First-principles data

[r2SCAN+rVV10] Cd2O9Sn5Te2 (#1): E_form = -1.55 eV/atom